r²SCAN+rVV10 shifted to the HSE06 gap run on triclinic KYGe2Cl8 (space group P-1, No. 2) finished: n (λ = 589 nm, E at 38° to a) = 1.84, refractive index at 589 nm at 20° to the c axis = 1.91, index of refraction at 589 nm along a principal axis tilted 42° from b = 1.96
r²SCAN run on orthorhombic Pt3V2Se8 (space group Pbam, No. 55) finished: energy separation between the two highest valence bands = 0.00 eV
r²SCAN+rVV10 run on ZrSnSeS3 (space group Pmn21) finished: formation energy from the elements = -1.1 eV atom⁻¹
r²SCAN run on hexagonal Ce4OS6 (space group P6_3mc, No. 186) finished: average Bader volume of Ce = 18.3 Å^3, average Bader volume of O = 12.3 Å^3, average Bader volume of S = 26.2 Å^3
r²SCAN+rVV10 run on monoclinic C6H4AgN3O3 (space group P2_1/c, No. 14) finished: average partial charge on silver by Bader partitioning = 0.72 e, average partial charge on carbon by Bader partitioning = 0.36 e, average partial charge on oxygen by Bader partitioning = -0.57 e, average partial charge on nitrogen by Bader partitioning = -0.56 e, average partial charge on hydrogen by Bader partitioning = 0.12 e
r²SCAN run on orthorhombic Pd4PtZn3 (space group Pmmm, No. 47) finished: Im ε_inter at ħω = 0.5 eV = 82, Im ε_inter at ħω = 0.75 eV = 39, Im ε_inter at ħω = 1 eV = 29, Im ε_inter at ħω = 1.25 eV = 26, Im ε_inter at ħω = 1.5 eV = 25, Im ε_inter at ħω = 2 eV = 20
r²SCAN run on hexagonal Zr5As3S (space group P6_3/mcm, No. 193) finished: σ_abs/V for a small spherical nanoparticle in water at λ = 400–700 nm = 19 μm²/μm³, σ_abs/V for a small spherical nanoparticle in water at λ = 700–1350 nm = 4.0 μm²/μm³
r²SCAN shifted to the HSE06 gap run on Y5ScN6 (space group C2/m) finished: n (λ = 589 nm, E at 54° to a) = 3.09, RI at 589 nm (along b) = 3.12, refractive index at 589 nm at 34° to the c axis = 3.15
r²SCAN run on Y2Ga3Si2 (space group C2/m) finished: σ_abs/V for a small spherical nanoparticle in water at λ = 400–700 nm = 11 μm²/μm³, σ_abs/V for a small spherical nanoparticle in water at λ = 700–1350 nm = 3.6 μm²/μm³
HSE06 run on orthorhombic RbLuMnTe3 (space group Cmcm, No. 63) finished: calculated minimum direct band gap = 2.36 eV, bandgap calculated with spin–orbit coupling (SOC) = 2.04 eV
r²SCAN+rVV10 run on monoclinic HgIn2ICl (space group C2/m, No. 12) finished: energy above the convex hull = 53 meV atom⁻¹, cohesive energy = 2.32 eV atom⁻¹, ρ_calc = 6.12 g/cm³, formation energy per atom including spin-orbit coupling = -0.544 eV atom⁻¹
r²SCAN+rVV10 run on tetragonal Ba2Au3GaSb4 (space group P-4m2, No. 115) finished: avg. Im ε_inter for λ from 800 to 2500 nm = 17
r²SCAN+U run on CrTiO4 (space group C2/m) finished: Curie transition temperature = 88 K, magnetic transition temperature (MFA) = 172 K, Weiss constant θ = 172 K, magnon energy bandwidth = 66 meV, stiffness constant D in the magnon dispersion E = Dq² = 58 meV Å², exchange stiffness A = 0.68 pJ/m
r²SCAN run on orthorhombic ScPd4Au (space group Cmmm, No. 65) finished: L* value = 80, a* value = -3, b* value = -1, C* (CIELAB color) = 3
r²SCAN run on rhombohedral Hf2Cu2Zn15 (space group R-3m, No. 166) finished: n(Hf 5d) per atom summed over filled states = 3.8, E_F-referenced center of mass of the occupied Hf 5d partial DOS = -2.06 eV, n(Cu 3d) per atom summed over filled states = 9.8, E_F-referenced center of mass of the occupied Cu 3d partial DOS = -3.14 eV, n(Zn 3d) per atom summed over filled states = 10, E_F-referenced center of mass of the occupied Zn 3d partial DOS = -7.91 eV
r²SCAN run on rhombohedral SrNi2Rh (space group R-3m, No. 166) finished: density of electronic states at ε_F = 1.57 per eV per atom